Simulation summary

formula & case & method & remark & result \\
\hline
amorphous Si3N4 with surface densities of 4.3 NH2 and 4.3 NH per nm² & reaction N-H* + HfCl4 → N-HfCl3* + HCl at a full inhibitor layer of butyltrihydroxysilane (bound by Si(nBu)(OH)3 + NH2* → SiC4H11O3* + NH3; 3.4 per nm²), less one molecule per cell,, 1.16 nm² supercell, gas pressure 10 Pa & transition-state theory on ωB97M-V//r2SCAN+rVV10 & not checked against measurements; an unconfirmed saddle; its edge-sharing tetrahedra may be unusually reactive; one patch of a glass that a learned potential made; the reference layer relaxed to a lower form; the separated products may be too high; the slab has a lower form; with estimated vibrations & log10 of the net rate per site in s⁻¹, ignoring competing reactions (150 °C) -11.2; log10 of the net rate per site in s⁻¹, ignoring competing reactions (250 °C) -5.9; log10 of the net rate per site in s⁻¹, ignoring competing reactions (350 °C) -2.4 \\
methyl-terminated amorphous SiO2 with residual OH (2.8 Si-CH3 and 1.4 OH per nm²), a model of SiOCH & reaction Ru(dmbd)(CO)3 → Ru(dmbd)(CO)2* + CO (Ru(dmbd)(CO)3 = tricarbonyl(2,3-dimethylbutadiene)ruthenium) at a full inhibitor layer of bis(dimethylamino)dimethylsilane (bound by SiMe2(NMe2)2 + H* → SiC4H12N* + C2H7N; 0.7 per nm²), 1.45 nm² supercell, gas pressure 10 Pa & transition-state theory on r2SCAN+rVV10 & not checked against measurements; a spectator ligand has slipped on or left its metal; from a constrained structure, not a true saddle; one patch of a glass that a learned potential made; the constraint may raise the top; the slab may have a lower form; the true top may be higher; with estimated vibrations & log10 of the net rate per site in s⁻¹, ignoring competing reactions (150 °C) -29.3; log10 of the net rate per site in s⁻¹, ignoring competing reactions (250 °C) -24.0; log10 of the net rate per site in s⁻¹, ignoring competing reactions (350 °C) -20.4 \\
a-Al2O3 slab with 7.2 surface OH per nm² & reaction O-H* + MoO2Br2 → O-MoO2Br* + HBr at a full inhibitor layer of bis(dimethylamino)dimethylsilane (bound by SiMe2(NMe2)2 + H* → SiC4H12N* + C2H7N; 1.8 per nm²), 1.11 nm² supercell, gas pressure 10 Pa & transition-state theory on rev-vdW-DF2//r2SCAN+rVV10 & not checked against measurements; an unconfirmed saddle; one patch of a glass that a learned potential made; the slab has a lower form; with estimated vibrations & log10 of the net rate per site in s⁻¹, ignoring competing reactions (250 °C) 0.7; log10 of the net rate per site in s⁻¹, ignoring competing reactions (400 °C) 0.4; log10 of the net rate per site in s⁻¹, ignoring competing reactions (550 °C) 0.3 \\
bare Ru(0001) & reaction [C4H9S]* + Ru(EtCp)(dmpd) → dmpd* + [C4H9S]Ru(EtCp) (Ru(EtCp)(dmpd) = (2,4-dimethylpentadienyl)(ethylcyclopentadienyl)ruthenium) at a full inhibitor layer of butanethiol (bound by BuSH → C4H9S* + ½ H2; 5.7 per nm²), less one molecule per cell,, 1.57 nm² cell, gas at 10 Pa & transition-state theory on r2SCAN+rVV10 & not checked against measurements; a higher saddle may lie on the way; from a constrained structure, not a true saddle; the separated products may be too high; with estimated vibrations & log10 of the net rate per site in s⁻¹, ignoring competing reactions (150 °C) -37.6; log10 of the net rate per site in s⁻¹, ignoring competing reactions (250 °C) -29.8; log10 of the net rate per site in s⁻¹, ignoring competing reactions (350 °C) -24.6 \\